gas-phase reaction Co(MeCp)2 → Co(MeCp) + MeCp by a collision-limit estimate on PBE0-D3(BJ) (remark: not checked against measurements; a ground state's spin is unsure) → upper-limit estimate of log10(k∞ / s⁻¹) at T = 200 °C -17.4, upper-limit estimate of log10(k∞ / s⁻¹) at T = 300 °C -10.8, upper-limit estimate of log10(k∞ / s⁻¹) at T = 400 °C -6.1
gas-phase reaction Al(guan)3 → Al(guan)2 + guan, guan: N,N'-diisopropyl-2-dimethylamidoguanidinato by a collision-limit estimate on ωB97M-V//PBE0-D3(BJ) (remark: not checked against measurements) → upper-limit estimate of log10(k∞ / s⁻¹) at T = 200 °C -28.1, upper-limit estimate of log10(k∞ / s⁻¹) at T = 300 °C -19.2, upper-limit estimate of log10(k∞ / s⁻¹) at T = 400 °C -13.0
the gas-phase reaction SnBr4 → SnBr3 + Br by a collision-limit estimate on ωB97M-V//PBE0-D3(BJ) (remark: not checked against measurements) → upper-limit estimate of log10(k∞ / s⁻¹) at T = 200 °C -13.1, upper-limit estimate of log10(k∞ / s⁻¹) at T = 300 °C -7.7, upper-limit estimate of log10(k∞ / s⁻¹) at T = 400 °C -4.0
gas-phase reaction SnCl2(SMe2) → SnCl2 + Me2S by a collision-limit estimate on ωB97M-V//PBE0-D3(BJ) (remark: not checked against measurements) → upper-limit estimate of log10(k∞ / s⁻¹) at T = 200 °C 8.9, upper-limit estimate of log10(k∞ / s⁻¹) at T = 300 °C 10.5, upper-limit estimate of log10(k∞ / s⁻¹) at T = 400 °C 11.6
gas-phase reaction Os(PF3)5 → Os(PF3)4 + PF3 by a collision-limit estimate on PBE0-D3(BJ) (remark: not checked against measurements) → upper-limit estimate of log10(k∞ / s⁻¹) at T = 200 °C -5.0, upper-limit estimate of log10(k∞ / s⁻¹) at T = 300 °C -0.7, upper-limit estimate of log10(k∞ / s⁻¹) at T = 400 °C 2.3
the gas-phase reaction AlCl2(Me-amd) → AlCl(Me-amd) + Cl, Me-amd: N,N'-dimethylacetamidinato by a collision-limit estimate on ωB97M(2)//PBE0-D3(BJ) (remark: not checked against measurements; a structure keeps a stray imaginary mode) → upper-limit estimate of log10(k∞ / s⁻¹) at T = 200 °C -40.3, upper-limit estimate of log10(k∞ / s⁻¹) at T = 300 °C -30.3, upper-limit estimate of log10(k∞ / s⁻¹) at T = 400 °C -23.3
gas-phase reaction PH2(OiPr) → PH2 + OiPr by a collision-limit estimate on CCSD(T)//PBE0-D3(BJ) (remark: not checked against measurements) → upper-limit estimate of log10(k∞ / s⁻¹) at T = 200 °C -18.4, upper-limit estimate of log10(k∞ / s⁻¹) at T = 300 °C -12.0, upper-limit estimate of log10(k∞ / s⁻¹) at T = 400 °C -7.4
gas-phase reaction [CdF2]2 → 2 CdF2 by a collision-limit estimate on ωB97M-V//PBE0-D3(BJ) (remark: not checked against measurements) → upper-limit estimate of log10(k∞ / s⁻¹) at T = 200 °C 0.8, upper-limit estimate of log10(k∞ / s⁻¹) at T = 300 °C 3.5, upper-limit estimate of log10(k∞ / s⁻¹) at T = 400 °C 5.5
gas-phase reaction InMeF2 → InF2 + Me by a collision-limit estimate on PBE0-D3(BJ) (remark: not checked against measurements) → upper-limit estimate of log10(k∞ / s⁻¹) at T = 200 °C -10.3, upper-limit estimate of log10(k∞ / s⁻¹) at T = 300 °C -5.3, upper-limit estimate of log10(k∞ / s⁻¹) at T = 400 °C -1.8
the gas-phase reaction SnMe3(iBu) → SnMe3 + iBu by a collision-limit estimate on ωB97M-V//PBE0-D3(BJ) (remark: not checked against measurements) → upper-limit estimate of log10(k∞ / s⁻¹) at T = 200 °C -11.3, upper-limit estimate of log10(k∞ / s⁻¹) at T = 300 °C -5.9, upper-limit estimate of log10(k∞ / s⁻¹) at T = 400 °C -2.0
the gas-phase reaction SiCpF3 → SiF3 + Cp by a collision-limit estimate on ωB97M(2)//PBE0-D3(BJ) (remark: not checked against measurements) → upper-limit estimate of log10(k∞ / s⁻¹) at T = 200 °C -18.6, upper-limit estimate of log10(k∞ / s⁻¹) at T = 300 °C -11.9, upper-limit estimate of log10(k∞ / s⁻¹) at T = 400 °C -7.2
gas-phase reaction [AlI3]2 → 2 AlI3 by a collision-limit estimate on r2SCAN-D4//PBE0-D3(BJ) (remark: not checked against measurements) → upper-limit estimate of log10(k∞ / s⁻¹) at T = 200 °C 8.2, upper-limit estimate of log10(k∞ / s⁻¹) at T = 300 °C 10.1, upper-limit estimate of log10(k∞ / s⁻¹) at T = 400 °C 11.5
gas-phase reaction TiCp2(OtBu)2 → TiCp2(OtBu) + OtBu by a collision-limit estimate on PBE0-D3(BJ) (remark: not checked against measurements) → upper-limit estimate of log10(k∞ / s⁻¹) at T = 200 °C -6.9, upper-limit estimate of log10(k∞ / s⁻¹) at T = 300 °C -2.1, upper-limit estimate of log10(k∞ / s⁻¹) at T = 400 °C 1.3
the gas-phase reaction AgCl(CNMe) → AgCl + CNMe, CNMe: methyl isocyanide by a collision-limit estimate on CCSD(T)//PBE0-D3(BJ) (remark: not checked against measurements) → upper-limit estimate of log10(k∞ / s⁻¹) at T = 200 °C -0.4, upper-limit estimate of log10(k∞ / s⁻¹) at T = 300 °C 2.8, upper-limit estimate of log10(k∞ / s⁻¹) at T = 400 °C 5.0
gas-phase reaction Cu(hfac)2(OMe2) → Cu(hfac)2 + Me2O, hfac: hexafluoroacetylacetonato by a collision-limit estimate on ωB97M(2)//PBE0-D3(BJ) (remark: not checked against measurements) → upper-limit estimate of log10(k∞ / s⁻¹) at T = 200 °C 11.5, upper-limit estimate of log10(k∞ / s⁻¹) at T = 300 °C 12.7
gas-phase reaction [InH3]2 → 2 InH3 by a collision-limit estimate on CCSD(T)//PBE0-D3(BJ) (remark: not checked against measurements) → upper-limit estimate of log10(k∞ / s⁻¹) at T = 200 °C 5.8, upper-limit estimate of log10(k∞ / s⁻¹) at T = 300 °C 7.6, upper-limit estimate of log10(k∞ / s⁻¹) at T = 400 °C 8.9